Calculated properties

r²SCAN, from the optical spectrum run on tetragonal Sr2La3B24H4 (space group No. 139) finished: ħω_p (Drude) = 3.70 eV
r²SCAN, from the optical spectrum run on tetragonal Cs8AlO4 (space group No. 121), wavelength: 555, thickness: 200 finished: ħω_p (Drude) = 1.67 eV
r²SCAN, from the optical spectrum run on rhombohedral BaY3Te4 (space group No. 166) finished: ħω_p (Drude) = 3.43 eV
r²SCAN, from the optical spectrum run on Li3Y13O10N6 (space group P4/mmm) finished: ħω_p (Drude) = 3.94 eV
r²SCAN, from the optical spectrum run on rhombohedral Mg13GeO12 (space group No. 166) finished: ħω_p (Drude) = 3.25 eV
r²SCAN, from the optical spectrum run on rhombohedral Hg2In3 (space group No. 166) finished: ħω_p (Drude) = 8.88 eV
r²SCAN+rVV10, from the optical spectrum run on cubic Li3MgPt4Te4 (space group No. 215) finished: ħω_p (Drude) = 4.96 eV
r²SCAN+D4, from the optical spectrum run on trigonal Y2Hg9Ge4F24 (space group No. 147) finished: ħω_p (Drude) = 2.60 eV
r²SCAN, from the optical spectrum run on orthorhombic LiCd2 (space group No. 71) finished: ħω_p (Drude) = 7.60 eV
r²SCAN, from the optical spectrum run on epsilon-Cu15Si4 finished: ħω_p (Drude) = 4.23 eV
r²SCAN, from the optical spectrum run on hexagonal Mg2Ti2WN5 (space group No. 194) finished: ħω_p (Drude) = 3.04 eV
r²SCAN, from the optical spectrum run on tetragonal Mg5HgSi (space group No. 123) finished: ħω_p (Drude) = 4.64 eV
r²SCAN, from the optical spectrum run on tetragonal Mg2Cu2SnGe (space group No. 115) finished: ħω_p (Drude) = 6.75 eV
r²SCAN+rVV10, from the optical spectrum run on tetragonal AlHf3S6 (space group No. 141) finished: ħω_p (Drude) = 2.13 eV
r²SCAN, from the optical spectrum run on NiVTeBr2 (space group P-3m1), wavelength: 555, thickness: 200 finished: ħω_p (Drude) = 2.28 eV
r²SCAN, from the optical spectrum run on monoclinic Be12AlB6 (space group No. 12) finished: ħω_p (Drude) = 5.94 eV